Simulation summary

r²SCAN gives AlNiLa (space group P-62m) (+1.6% isotropic strain within the (0001) plane) a lattice constant a of 7.232 angstrom, a c-axis lattice parameter of 4.037 angstrom, a crystal density of 6.119 g cm⁻³, an average nearest-neighbor distance of 2.773 angstrom, a smallest first-neighbour distance of lanthanum of 2.956 angstrom and a distance from La to its farthest first-shell neighbor of 3.740 angstrom.
PET-MAD-S 1.6 (machine-learned potential) gives Zn3Cd3S2Se4 (space group Pm) (+1.6% isotropic strain within the (001) plane) a V/N of 25.0 A^3/atom.
vdW-DF-C09 predicts that Co2Nb2GeSi (space group Pmc21) (under 16 GPa pressure) has a calculated E_g of 0.00 eV.
r²SCAN predicts that Sc3MgN (space group Cmmm) (remark: doubtful: the average over energy may be far from the value at the Fermi level itself, and can even change the other way) has an electronic density of states near the Fermi level (within about 0.2 eV) of 0.662 states/eV per atom.
r²SCAN gives PtNbS3Se (space group P3m1) an electronic density of states near the Fermi level (within about 0.2 eV) of 0.381 states/eV per atom.
HISS gives C14H8Se2 (space group Pbca) (under 2 GPa pressure) a calculated E_g^dir of 3.287 eV and a directionally averaged hole effective mass (harmonic mean) of 1.109 m0.
r²SCAN predicts that K2PdSe2 (space group Cmc21) (on the lattice of K2PdS2) has a median photon energy hν for optical transitions of 4.554 eV.
LDA gives HoAgO2 (space group R-3m) (in the unit cell of NaHoO2) a calculated E_g of 0.00 eV.